Compound & Symmetry & Theory & Absorption of a small sphere in water (400 to 700 nm) [μm²/μm³] & Absorption of a small sphere in water (700 to 1350 nm) [μm²/μm³] \\
\hline
tetragonal Pt$_5$TaMg$_4$ & P4/mmm, #123 & DFT (r2SCAN) & 19 & 3.7 \\
orthorhombic AlMg$_{14}$Si & Amm2, #38 & DFT (r2SCAN) & 5.6 & 1.3 \\
hexagonal ZnEuPH & P6$_3$mc, #186 & DFT (r2SCAN) & 4.7 & 4.9 \\
monoclinic In$_2$CuLa$_8$ & C2/m, #12 & DFT (r2SCAN) & 15 & 4.1 \\